Simulation summary

Cs3K2AuBi2 (space group R-3m) by hybrid DFT (HSE06) -> computed band gap E$_g$ 0.92 eV